First-principles data

am-InGaZnO4, Ga atom (with a share of the trapped electrons; neighbours O at 1.86, 1.89 and 1.91 Å; nearest metal Ga at 2.71 Å; 1.53 Å from the defect) at an O vacancy (charge 0; the missing O was bonded to 1 In, 2 Ga and 1 Zn; nearest metals Ga at 1.5 Å, Ga at 1.7 Å, Zn at 2.2 Å, In at 2.4 Å and Ga at 3.5 Å)
functional: LAK on r2SCAN geometries
remark: such values missed their lab check; a learned potential made the glass
quadrupole coupling C_Q of ⁷¹Ga: -8.8 MHz
field-gradient asymmetry η: 0.63